Simulation summary

DFT-PBEsol predicts that ZnMg5O6 in P31m (under an applied pressure of 20 GPa) has a volumetric change of -16.53 %.